- Y3RhPd2InSn2 (110) in #38, 5.3 Å thick layer: PBEsol density of states within about 0.2 eV of the Fermi energy 0.801 states/eV per atom
- InCdBr3 in #62, selenium-on-bromine substitution (2-fold site), 1/24 substitution: r²SCAN total spin magnetic moment of the cell 1 μ_B, maximum spin magnetic moment on a single atom 0.277 μ_B
- ZrCuSiP in #129, neutral antisite phosphorus on the silicon sublattice, supercell of 32 atoms: LDA (remark: doubtful) density of states within about 0.4 eV of the Fermi energy 0.220 states/eV per atom
- Pt4Ag5 in #139, neutral platinum-site vacancy, Ag-rich environment, 27 atoms per supercell: r²SCAN+SOC (remark: doubtful: it includes the strain energy of another functional's geometry) E_form 0.88 eV
- Cr2Fe4AlGa in P-4m2: r²SCAN density 6.975 g/cm^3, avg. NN distance rNN 2.539 Å, average distance d_avg from Al to the 8 nearest atoms 2.541 Å, average distance d_avg from Ga to the 8 nearest atoms 2.540 Å
- Mg2GeSiN4 (110) in #31, 8.4 Å thick layer: HISS electron affinity χ 1.92 eV
- IrPt2Al3 in #139, neutral aluminum-site vacancy (next to 4 Al, 2 Ir and 6 Pt), pure-element reservoirs, 24-atom supercell: OFR2 (remark: doubtful: it includes the strain energy of another functional's geometry) E_form 1.61 eV
- Na2CdTiO4 in #82: r²SCAN+D3(BJ)-ATM CBM effective mass 0.65 m_e
- Pd6CuGa in #123, neutral nitrogen in an interstitial position, pure-element reservoirs, 32-atom supercell: r²SCAN E_form 1.92 eV
- 1T-SnSe2, palladium-on-tin substitution, 1/9 substitution: rev-vdW-DF2 substitution energy E_sub 0.17 eV
- Sc6Te2Se (010) in #12, 7.6 Å thick layer: vdW-DF-cx E_vac − EF 2.61 eV
- Ir2CoNiAl4 in #123, neutral antisite aluminum on the nickel sublattice, supercell of 32 atoms: HSE06 density of states within about 0.4 eV of the Fermi energy 0.213 states/eV per atom, spin polarization near EF 32.05 %, total spin magnetic moment of the cell 4.197 μ_B, maximum spin magnetic moment on a single atom 1.431 μ_B
- TiAuZnGa in P-1: PBEsol cell volume per atom 15.3 Å³/atom
- ScCu2O4 in C2/c, Mg substituting for Sc, 1 in 4: PBEsol (remark: doubtful: it relaxed to a cell whose proportions differ from the given one's by over 8%) density of states within about 0.4 eV of the Fermi energy 0.431 states/eV per atom, spin polarization near EF 11.38 %, total spin magnetic moment of the cell 1.362 μ_B, maximum spin magnetic moment on a single atom 0.209 μ_B
- TiMnRuAl in #216: WC magnetization M 0.48 μB per atom
- Ni5Sn in Cmmm, (100) surface, 5.5 Å film: r²SCAN (remark: doubtful) E_vac − EF 4.72 eV
- Nb4MoNi in P4/mmm: PET-OMat-S (machine-learned potential) cell volume per atom 16.7 Å³/atom
- ZrTiGeSi3 in C2221, neutral Zr vacancy, 36-atom cell, from the pure elements: LDA (remark: doubtful: it includes the strain energy of another functional's geometry) E_form 4.31 eV
- Ir5RhAl6 in #65, neutral nitrogen in an interstitial position, pure-element reservoirs, 36-atom supercell: HSE06 (remark: doubtful: it includes the strain energy of another functional's geometry) E_form 3.73 eV
- Nb2RuCo3 in #194: HSE06 magnetization M 0.99 μB per atom
- WRh2Al in #123: HSE06 bulk modulus B 274 GPa
- CaNbPd6 in P4/mmm, Mg substituting for Ca, 1 in 4: BEEF-vdW substitution energy E_sub 0.17 eV
- TaNbMoCr in F-43m, (110) surface, 8.9 Å film: r²SCAN E_vac − EF 4.61 eV
- TiCl2 in #42, free-standing 2D crystal, 4L: HSE06+D3 E_vac − E_VBM 4.46 eV
- Ga4AlN3P2 in C2, Si substituting for Ga (4-fold site), 1 in 12: HSE06 calculated largest spacing between adjacent energy levels near the Fermi level 2.303 eV, calculated E_LUMO − E_HOMO 0.000 eV
- In3As2Sb in #164, neutral copper in an interstitial position, pure-element reservoirs, 24-atom supercell: HSE06 (remark: doubtful: it includes the strain energy of another functional's geometry) E_form -0.04 eV
- YInSnBr6 in #149: PBEsol cell volume per atom 36.0 Å³/atom
- InGaB3Sb5 in #8: r²SCAN average distance d_avg from B to the 4 nearest atoms 2.338 Å
- Ga2S5 in #12: r²SCAN+D3(BJ) average distance from S to the nearest atom 2.293 Å
- Y3AuZn2AlGa2 in #38: LDA density of states within about 0.4 eV of the Fermi energy 0.489 states/eV per atom
- pyrochlore Sc2Si2O7 in #227: TASK (remark: doubtful) CBM effective mass 3.63 m_e
- Sr2Au2Al in Fdd2, (100) surface, 8.1 Å film: r²SCAN+D4+SOC density of states within about 0.2 eV of the Fermi energy 0.473 states/eV per atom